{"compound": "ZnCdHg4S2Se4", "space_group": "Cm", "system": "+4.5% biaxial strain in the (100) plane, other dimensions held", "method": "DFT (r2SCAN)", "strain energy per atom [meV atom⁻¹]": 36.99, "average in-plane stress (tensile positive) [GPa]": 4.481}